At the r2SCAN level, NaNi3O6 (Cm, No. 8) shows a crystal density of 4.25 g/cm^3, an E_compound − E_competing phases of 21 meV/atom, an energy of cohesion of 4.36 eV/atom and a total density of states (TDOS) at EF of 0.46 per eV per atom.
According to r2SCAN+rVV10, KCrVO6 (P-1, No. 2) has a crystal density of 3.23 g/cm^3, an E_compound − E_competing phases of 42 meV/atom and an energy of cohesion of 5.15 eV/atom.
At the r2SCAN level, LiGdAl2 (Fm-3m) shows a crystal density of 4.44 g/cm^3, an energy of cohesion of 3.42 eV/atom and a total density of states (TDOS) at EF of 0.22 per eV per atom.
According to r2SCAN, NaTiVO5 (C2/c, No. 15) has a crystal density of 3.38 g/cm^3 and an energy of cohesion of 5.89 eV/atom.